{"formula": "monoclinic K2Ti5Se8", "sg": "P2/m, #10", "xc": "DFT-r2SCAN", "remark": "the magnetic order is undecided", "largest atomic moment [μB]": 0.89, "magnetisation [T]": 0.14, "size of the spin polarisation at Fermi level [%]": 71, "lead of parallel spins over the best other order [meV per magnetic atom]": 0.0}